Computed values

Sr2MgS3 (P-3m1, No. 164) by DFT (LDA) → CBM effective mass 0.42 mₑ